Calculated properties

Q: What does DFT-PBEsol give for a neutral N vacancy in MoRuN2 in P63/mmc (32-atom cell)?
A: The electronic density of states near the Fermi level (within about 0.4 eV) is 0.672 states/eV per atom.

Q: What does LAK give for TaGeSi in P3_212, no. 153?
A: The electronic density of states near the Fermi level (within about 0.4 eV) is 0.292 states/eV per atom.

Q: What does optB86b-vdW give for TiNb2TaC4 in P2/m, no. 10?
A: The electronic density of states near the Fermi level (within about 0.4 eV) is 0.341 states/eV per atom.

Task: estimate the rSCAN result for C substituting for N in Cu4SnN4 in P-43m (25% C).
Answer: electronic density of states near the Fermi level (within about 0.4 eV) 0.604 states/eV per atom

Task: estimate the DFT-PBEsol result for full-Heusler LiPd2Ge.
Answer: electronic density of states near the Fermi level (within about 0.4 eV) 0.439 states/eV per atom

Q: What does PBE+SOC give for Ru3Ir in Pm-3m, no. 221?
A: The electronic density of states near the Fermi level (within about 0.4 eV) is 1.039 states/eV per atom.

Q: What does RPBE give for HfTaNbC3 in Imm2?
A: The electronic density of states near the Fermi level (within about 0.4 eV) is 0.290 states/eV per atom.

Q: What does revTPSS give for ordered Zr0.4Ti0.6N in C2/m, no. 12?
A: The electronic density of states near the Fermi level (within about 0.4 eV) is 0.408 states/eV per atom.

Task: estimate the DFT (LDA) result for δ′-dititanium nitride.
Answer: electronic density of states near the Fermi level (within about 0.4 eV) 0.480 states/eV per atom

Q: What does DFT-PBE give for Ta3NiSi4 in Pm, no. 6?
A: The electronic density of states near the Fermi level (within about 0.4 eV) is 0.427 states/eV per atom.

Task: estimate the DFT-PBE result for Ag3In in C2/m.
Answer: electronic density of states near the Fermi level (within about 0.4 eV) 0.285 states/eV per atom

Task: estimate the DFT-PBE result for a neutral Mo vacancy (site 2 of 2) in TiMo2PtS8 in P3m1 (36-atom cell).
Answer: electronic density of states near the Fermi level (within about 0.4 eV) 0.470 states/eV per atom

Task: estimate the DFT (LDA) result for W3GeSi5 in Cm, no. 8.
Answer: electronic density of states near the Fermi level (within about 0.4 eV) 0.160 states/eV per atom

Q: What does DFT-PBE give for TaSiC2 in R3m?
A: The electronic density of states near the Fermi level (within about 0.4 eV) is 0.331 states/eV per atom.

Q: What does DFT (LDA) give for B_C (next to 4 Si) in ordered Sn0.5Si1.5GeC in Pmm2, no. 25 (1 in 8)?
A: The electronic density of states near the Fermi level (within about 0.4 eV) is 0.231 states/eV per atom.

Task: estimate the RPBE result for Fe_Co in PtCoO2 delafossite (under -2.25% of biaxial strain in the (0001) plane (on the ordered crystal's own axes), 14.3% Fe).
Answer: electronic density of states near the Fermi level (within about 0.4 eV) 0.383 states/eV per atom, spin polarization near the Fermi level -30.63 %, M_tot per cell 0.700 Bohr magnetons and highest spin moment of any atom 0.852 Bohr magnetons